First-principles data

TbBi2O4Cl (P4/mmm) by r²SCAN -> electron effective mass 0.29 m_e
SrMgAl2Sn (Imm2) by r²SCAN -> permittivity at 633 nm (ε1) 11, permittivity at 633 nm (ε2) 25